Calculated properties

- Pca2₁ ZrO2 with 6.25% Ge on the cation sites, zero stress, one Zr30Ge2O64 special quasirandom structure (SQS): HSE (remark: not checked against measurements) cell length a 5.306 angstrom, unit-cell edge b 5.037 angstrom, cell length c 5.068 angstrom
- GaAs (F-43m) with Zn on 3.7% of the Ga sites (8.1×10²⁰ cm⁻³), periodic array of neutral dopants, at the undoped r2SCAN lattice, no spin-orbit coupling: LAK on r2SCAN geometries (remark: not checked against measurements) dopant scattering strength for holes 0.34 eV from the band edge at scattering vector 0.64 Å⁻¹, as rms matrix element times cell volume 35 eV Å³
- amorphous Cu80Si20, melt-quenched, atoms at rest: r2SCAN + Kubo-Greenwood on PBEsol geometries (remark: this method missed its lab check on glasses; over 15% unsure, as the sampled cells differ; a learned potential made the glass) residual dc resistivity 93.5 μΩ·cm
- amorphous mixed oxide of indium, gallium and zinc in the atomic proportions 2:2:1, In atom (bonded to 5 O and 1 H; to 5 O without the defect; 2.30 Å from the defect) at interstitial H (charge -1; as H on metal; nearest metals Zn at 1.6 Å, In at 2.3 Å, In at 2.6 Å, Ga at 3.4 Å and In at 3.6 Å): HSE06 on r2SCAN geometries (remark: such values missed their lab check, which had only other elements; a learned potential made the glass; usually not the lowest form at this charge) ¹¹⁵In quadrupolar coupling constant C_Q -218 MHz
- aqueous [Zr(OH)3(H2O)3]⁺, distorted octahedral, singlet: B3LYP-D4/C-PCM with no outer waters zirconium–hydroxide bond length 1.984 angstrom, d(Zr–OH2) 2.315 angstrom
- monoclinic HfO2, space group P21/c, doped with praseodymium (6.25% of cation sites) and containing 1.56% compensating oxygen vacancies, zero stress, one Hf30Pr2O63 special quasirandom structure (SQS): r2SCAN+rVV10 monoclinic angle 98.8 degrees, crystal volume per cation-sublattice site 34.75 Å3
- α-quartz SiO2 (P3221), B on Si's site, net spin 2 μB at charge +1 and 1 μB at charge 0, in a metastable form at charge +1: r²SCAN (remark: the same atoms are lower as another defect; one charge would lose its carrier to a band; such values missed their lab check) reorganisation energy λ for q = 0, starting at the q = +1 equilibrium geometry 0.55 eV
- the reaction CH2CHCH2* → CH2CHCH* + H* on Si-terminated CoSi2(111): RPBE//rev-vdW-DF2 (remark: not checked against measurements) surface reaction energy ΔE, each adsorbate in its own cell 0.02 eV